DFT results

[DFT-PBEsol] Ba2FeAgO6 (Fm-3m) (remark: not the ground state): longitudinal sound speed in the polycrystalline material = 5.462 km s⁻¹, aggregate shear-wave velocity V_S = 2.956 km s⁻¹, Debye temperature from elastic constants = 419.9 K
[SevenNet-l3i5 (machine-learned potential)] AgLuMg₂ (F4̄3m): longitudinal sound speed in the polycrystalline material = 3.532 km s⁻¹, aggregate shear-wave velocity V_S = 1.782 km s⁻¹, Debye temperature from elastic constants = 213.0 K
[DFT-PBEsol] Al₂Cu₂SSe₃ (Pm): longitudinal sound speed in the polycrystalline material = 2.420 km s⁻¹, aggregate shear-wave velocity V_S = 1.310 km s⁻¹, Debye temperature from elastic constants = 150.6 K
[DFT (LDA)] Al₃AsInP₂Sb (Amm2): longitudinal sound speed in the polycrystalline material = 5.415 km s⁻¹, aggregate shear-wave velocity V_S = 2.965 km s⁻¹, Debye temperature from elastic constants = 343.1 K
[DFT-PBEsol] Co₂NiPt (I4/mmm): longitudinal sound speed in the polycrystalline material = 5.481 km s⁻¹, aggregate shear-wave velocity V_S = 2.950 km s⁻¹, Debye temperature from elastic constants = 431.8 K
[DFT-PBEsol] potassium hexafluoroiodate (R3̄) (remark: doubtful: two programs disagree under PBEsol): longitudinal sound speed in the polycrystalline material = 2.377 km s⁻¹, aggregate shear-wave velocity V_S = 1.277 km s⁻¹, Debye temperature from elastic constants = 166.9 K
[DFT-PBEsol] Y2CuGa3 (Cm): longitudinal sound speed in the polycrystalline material = 4.971 km s⁻¹, aggregate shear-wave velocity V_S = 2.965 km s⁻¹, Debye temperature from elastic constants = 366.7 K
[MACE-MPA-0 (machine-learned potential)] Sr2YAuO6 (Fm-3m): longitudinal sound speed in the polycrystalline material = 5.649 km s⁻¹, aggregate shear-wave velocity V_S = 2.867 km s⁻¹, Debye temperature from elastic constants = 391.9 K
[DFT-PBEsol] BiLaNa₂S₃Se (Pm): longitudinal sound speed in the polycrystalline material = 3.892 km s⁻¹, aggregate shear-wave velocity V_S = 2.228 km s⁻¹, Debye temperature from elastic constants = 252.5 K
[PET-MAD-S 1.6 (machine-learned potential)] As₂In₄NP (Cm): longitudinal sound speed in the polycrystalline material = 4.416 km s⁻¹, aggregate shear-wave velocity V_S = 2.326 km s⁻¹, Debye temperature from elastic constants = 268.2 K
[SevenNet-l3i5 (machine-learned potential)] F₆K₂MgZn (Fm3̄m): longitudinal sound speed in the polycrystalline material = 5.918 km s⁻¹, aggregate shear-wave velocity V_S = 3.304 km s⁻¹, Debye temperature from elastic constants = 457.7 K
[PET-MAD-S 1.6 (machine-learned potential)] CaYIr4 (F-43m): longitudinal sound speed in the polycrystalline material = 4.424 km s⁻¹, aggregate shear-wave velocity V_S = 2.237 km s⁻¹, Debye temperature from elastic constants = 286.0 K